Simulation summary

Calculations on the reaction MoCp2* + O* → Mo(cyclo[CCHCHCHCH])(Cp)* + OH* on Mo(321) with RPBE//rev-vdW-DF2 (remark: this method puts whole depositions too far uphill) yield a reaction energy (each species adsorbed separately) of -0.35 eV.